Simulation summary

Formula & Space group & System & measured & Theory & Remark & Electron effective mass [m_e] \\
\hline
WO3 & P4/nmm, #129 & +0.75% (001) biaxial strain & unstrained WO3 (P21/c): electron mass = 0.9 m_e (298 K, approximate value) & GGA-PBEsol & doubtful & 0.24 \\
GeSiO4 & I-4, #82 & - & - & r²SCAN & - & 0.54 \\